Simulation summary

MACE-MPA-0 (machine-learned potential) predicts that a substitutional antimony impurity at the aluminum site (next to 7 Al and 5 Mn) in γ2-Mn5Al8 (1-in-16 replacement) has a substitution energy of 1.00 eV.

HSE06 predicts that neutral gallium on the lanthanum site in La2YGaN (P4/mmm) (30-atom supercell, elemental reference states) (remark: doubtful: it includes the strain energy of another functional's geometry) has a formation energy of 2.36 eV.

HSE06 predicts that a (110) slab of VIrCuGa (F-43m) (6.3 Å slab) has a density of states within about 0.2 eV of the Fermi level of 0.538 states/eV per atom.

HSE06 gives a substitutional selenium impurity at the chlorine site in H4MnO2Cl2 (C2/m) (1-in-8 replacement) (remark: not the ground state) a calculated widest gap near the Fermi level of 2.320 eV, a calculated gap between filled and empty levels of 0.968 eV, a net spin moment of the cell of 19 μB and a largest spin moment on one atom of 4.592 μB.

HSE06 gives Nb2Mo4IrRh (Pm) (remark: doubtful: it includes the strain energy of another functional's geometry) an energy of mixing from NbMo2Ir and NbMo2Rh in the Ama2 structure of -2.165 meV/atom.

PBEsol gives spinel MgSc2Se4 (Fd-3m) (remark: doubtful) a mean electronic relative permittivity of 7.792 and a long-wavelength refractive index (mean over directions) of 2.791.

LDA gives the (100) surface of CaBiO2I (I4mm) (9.9 Å film) a surface energy of 0.91 J/m².

r2SCAN+SOC gives a (110) slab of CaZr4Zn5 (P4/mmm) (4.7 Å slab) a work function of 3.70 eV.

r2SCAN+D3(BJ) predicts that Zr2PdAl (P4/mmm) (remark: doubtful) has a mean Fermi velocity of 3.460 10⁵ m/s.

BLYP gives the (010) surface of BaLa5Sb6 (C2/m) (6.9 Å film) a calculated band gap of 0.00 eV.

HSE06 predicts that a thin (010)-oriented layer of Hf2ZnSi (~9 Å thick, indexed on the ordered crystal's axes) has a density of states within about 0.2 eV of the Fermi level of 0.627 states/eV per atom.

LDA gives the (11-20) surface of Y2CuAs2 (P63/mmc) (6.1 Å film) a calculated band gap of 0.00 eV.

r2SCAN+D3(BJ) gives PtSSe (Cm) a lattice constant a of 12.27 Å, a lattice constant b of 3.631 Å, a lattice constant c of 8.231 Å, a density of 8.430 g/cm³, a mean distance to the nearest neighbour of 2.424 Å and a β of the conventional cell of 99.52 °.

HSE06 gives ordered SrHf0.5Zr0.5O3 (I4/m) a calculated band gap of 5.42 eV.

PBEsol gives Nb substituting for W in hexagonal WC (P-6m2) (1 in 18) a density of states within about 0.4 eV of the Fermi level of 0.208 states/eV per atom.

r2SCAN+SOC predicts that a (110) slab of Ra2Sn (Fm-3m) (9.0 Å slab) (remark: doubtful) has a density of states within about 0.2 eV of the Fermi level of 0.535 states/eV per atom.